formula & symmetry & system & functional & remark & ²⁷Al Fermi contact coupling A$_{iso}$ [MHz] & axial part b of the aluminum-27 hyperfine interaction (A∥ = A$_{iso}$ + 2b) [MHz] \\
\hline
wurtzite aluminum nitride & - & lithium–oxygen defect pair (Li$_{Al}$–O$_{N}$), charge 0, spin 1/2, about Cs symmetry, nucleus: Al with 4 N at 1.87 to 1.89 Å, 1.89 Å from the atom with the most spin & r2SCAN on HSE06 geometries & the isotropic part lacks core polarization & -25.3 & 1.01 \\
α-Al2O3 & R-3c & Tc on Al's site, charge +2, spin 1, about C1 symmetry, nucleus: Al with 6 O at 1.79 to 2.12 Å, 2.88 Å from the atom with the most spin & HSE06 & the isotropic part lacks core polarization & 6.81 & 1.02 \\